First-principles data

According to DFT (LDA), magnesium bromide [No. 62] has an absorption length at 30.4 nm (TDDFT) of 139.5 nm, an absorption length at 58.4 nm (TDDFT) of 15.4 nm, a reflectivity at 30.4 nm (TDDFT) of 0.30 %, a reflectivity at 58.4 nm (TDDFT) of 6.8 % and an optical penetration depth at 30.4 nm divided by that at 58.4 nm of 9.1.

At the r2SCAN+rVV10 level, TiTa2S6 [No. 162] shows a heat of formation of -1.3 eV/atom.

According to r2SCAN, of the electrons alone, at long wavelengths, ScAlSe3 [No. 12] has a real part of the refractive index of 2.639 and a birefringence Δn of 0.104.

According to linear response in r2SCAN, Ti5AlC3H [No. 160] has an EPC constant λ of 0.33.

At the phonons alone in r2SCAN, at 300 K level, RbKCu4Si2 [No. 187] shows an electron λ_mfp (300 K, r2SCAN) of 7.7 nm.

According to isotropic Eliashberg theory in r2SCAN, ZrTiNb4 [P-3m1] has a superconducting transition temperature from isotropic Eliashberg theory of 13.8 K.

According to PBEsol, for the best-conducting or the mean polarisation, CaPb2AuO6 [No. 65] (wavelength: 633, thickness: 200) has a lowest plasmon energy (best-conducting or mean polarization) of 1.25 eV.

According to Boltzmann equation in PET-MAD, on a structure that the potential relaxed and DFT didn't, La4OsBr2Cl2 [No. 15] (temperature: 300) has a mean phonon thermal conductivity κph at room temperature from the Peierls-Boltzmann equation with a learned interatomic potential of 0.52 W m-1 K-1, a lattice thermal conductivity (LTC) along the highest-LTC direction, MLFF-based BTE, 300 K of 0.64 W m-1 K-1, a lattice contribution to the thermal conductivity at room temperature, minimized over direction (Boltzmann equation, ML interatomic potential) of 0.45 W m-1 K-1, a ratio of maximum to minimum directional lattice thermal conductivity at room temperature from the Boltzmann transport equation with a machine learning interatomic potential of 1.42, a mean phonon thermal conductivity κph at room temperature for isotopically pure material (Boltzmann transport, machine-learned force field) of 0.52 W m-1 K-1 and an avg. phonon linewidth/frequency (300 K, BTE, ML potential) of 5.7 %.